Simulation summary

Task: estimate the HSE06 result for BeB2C2 [Pmmn, no. 59].
Answer: net magnetic moment μ 0.0 Bohr magnetons per atom

Task: estimate the r2SCAN result for ErNi3Al9 [R32] (remark: 4f moments left out).
Answer: net magnetic moment μ 0.0 Bohr magnetons per atom

Q: What does r2SCAN+D4 give for TaWTe4 [Pmn21, no. 31]?
A: The net magnetic moment μ is 0.0 Bohr magnetons per atom.

Task: estimate the r2SCANh result for Cu24SbP7Se16S16 [Cm].
Answer: net magnetic moment μ 0.0 Bohr magnetons per atom

Q: What does r2SCANh give for VN (vanadium mononitride) [I4/mmm, no. 139]?
A: The net magnetic moment μ is 0.0 Bohr magnetons per atom.

Q: What does r2SCAN give for MgPd2Al [P4/mmm, no. 123]?
A: The net magnetic moment μ is 0.0 Bohr magnetons per atom.

Task: estimate the r2SCAN result for Co3Al2B2 [Cmmm, no. 65].
Answer: net magnetic moment μ 0.3 Bohr magnetons per atom

Q: What does r2SCAN+rVV10 give for Cu19Sn16 [P1, no. 1]?
A: The net magnetic moment μ is 0.0 Bohr magnetons per atom.

Task: estimate the r2SCAN result for KPtAs [P213].
Answer: net magnetic moment μ 0.0 Bohr magnetons per atom

Task: estimate the HSE06 result for BiTiO3Br [Pnma, no. 62].
Answer: net magnetic moment μ 0.0 Bohr magnetons per atom

Q: What does r2SCAN+rVV10 give for GdSiBr [P-3m1, no. 164]?
A: The net magnetic moment μ is 0.0 Bohr magnetons per atom.

Task: estimate the rev-vdW-DF2 result for (SF6)7(AsF6) [Im-3m, no. 229] (remark: the magnetic order is undecided).
Answer: net magnetic moment μ 0.0 Bohr magnetons per atom

Q: What does r2SCAN+rVV10 give for Hf6ON [R-3, no. 148]?
A: The net magnetic moment μ is 0.0 Bohr magnetons per atom.

Task: estimate the r2SCAN result for Mo8Cr [I4/mmm, no. 139].
Answer: net magnetic moment μ 0.0 Bohr magnetons per atom

Task: estimate the r2SCAN+rVV10 result for LuCoSn [Pnma, no. 62].
Answer: net magnetic moment μ 0.0 Bohr magnetons per atom

Q: What does r2SCAN give for MgCdSe2 [Pna21]?
A: The net magnetic moment μ is 0.0 Bohr magnetons per atom.

Task: estimate the optB86b-vdW result for Al16BAs15S48 [Cm].
Answer: net magnetic moment μ 0.0 Bohr magnetons per atom

Task: estimate the r2SCAN result for AlAsO4 (aluminium arsenate) [Pbcn, no. 60].
Answer: net magnetic moment μ 0.0 Bohr magnetons per atom

Task: estimate the r2SCAN result for Sn3Te4 [R-3m].
Answer: net magnetic moment μ 0.0 Bohr magnetons per atom

Q: What does r2SCAN give for ThUCu4Si4 [P4/mmm, no. 123] (remark: the magnetic order is undecided)?
A: The net magnetic moment μ is 0.0 Bohr magnetons per atom.

Q: What does r2SCAN give for Na2OsO5 [Cc, no. 9]?
A: The net magnetic moment μ is 0.0 Bohr magnetons per atom.

Task: estimate the r2SCAN+rVV10 result for CaCd2Se2S [Cmc21, no. 36].
Answer: net magnetic moment μ 0.0 Bohr magnetons per atom

Q: What does r2SCAN give for HfAsSe [Immm, no. 71]?
A: The net magnetic moment μ is 0.0 Bohr magnetons per atom.

Q: What does r2SCAN+rVV10 give for Al2TeSe2 [R-3m]?
A: The net magnetic moment μ is 0.0 Bohr magnetons per atom.

Q: What does HSE06 give for Sr(SCN)2 [C2/c]?
A: The net magnetic moment μ is 0.0 Bohr magnetons per atom.

Q: What does r2SCAN give for Y4GaSe3 [Pm-3m, no. 221]?
A: The net magnetic moment μ is 0.0 Bohr magnetons per atom.

Q: What does r2SCAN+rVV10 give for B2CS [R3m, no. 160]?
A: The net magnetic moment μ is 0.0 Bohr magnetons per atom.

Task: estimate the r2SCAN result for FeCo5 [Cmmm, no. 65].
Answer: net magnetic moment μ 2.1 Bohr magnetons per atom

Task: estimate the r2SCAN result for Cu2MoO5 [C2/m, no. 12].
Answer: net magnetic moment μ 0.0 Bohr magnetons per atom

Task: estimate the r2SCAN result for BaAgP [P63/mmc, no. 194].
Answer: net magnetic moment μ 0.0 Bohr magnetons per atom

Task: estimate the r2SCAN result for CoCu3Al4 [P4/mmm, no. 123].
Answer: net magnetic moment μ 0.0 Bohr magnetons per atom

Task: estimate the r2SCAN result for Ti2Zn5Ge [Pbam, no. 55].
Answer: net magnetic moment μ 0.0 Bohr magnetons per atom